DFT results

HSE06 run on monoclinic HfO2 (space group P21/c), interstitial Fe, charge +2, spin 2, about Ci symmetry, nucleus: O with 4 Hf at 2.17 to 2.24 Å, 3.09 Å from the atom with the most spin, mean of 2 alike finished: isotropic part of the ¹⁷O hyperfine tensor = -0.13 MHz, axial component of the ¹⁷O hyperfine tensor, (A∥ − A_iso)/2 = -0.48 MHz, ¹⁷O quadrupole coupling constant = -0.70 MHz, asymmetry parameter η = 0.58, spin density integrated over the atom's Voronoi cell = 0.002 electrons, site-projected net spin of p character (PAW sphere) = 0.003 electrons
HSE06 run on zincblende GaAs, Ta substitutional on Ga (Ta_Ga), neutral defect with 2 unpaired electrons (remark: from a small supercell, whose images affect the defect strongly) finished: nearest-neighbor Ta–As distance (4 As atoms) = 2.52 angstrom, radial force constant kr between Ta and each of its 4 nearest As neighbours = 9.4 eV/Å²